First-principles data

crystal	system	functional	remark	⟨ICOHP⟩ of F–Si bonds, added F bound to 1 Si [eV]	⟨ICOBI⟩(F–Si), added F, CN_Si = 1
initially bare β-Si3N4(10-10), after adsorbing 3.0 HF per nm²	1.32 nm² cell	r2SCAN+rVV10	a rebuilt layer, which a real surface needn't reach; from a provisional projection	-8.81	0.66
initially bare Si0.5Ge0.5(100), with buckled dimers (p(2×2)), after adsorbing 1.6 HF per nm²	1.23 nm^2 surface supercell	r2SCAN+rVV10	from a provisional projection; one random arrangement of the alloy	-7.93	0.65
α-cristobalite SiO2(101) with 4.9 F per nm², after adsorbing 0.6 HF per nm²	1.63 nm² cell	r2SCAN+rVV10	a rebuilt layer, which a real surface needn't reach; from a provisional projection	-9.08	0.67
Si(100)-(2×1), with one OH and one H on each dimer, and every OH on the same side of the row, after replacing 3.4 OH per nm² by F	1.18 nm² cell	r2SCAN+rVV10	from a provisional projection	-8.02	0.65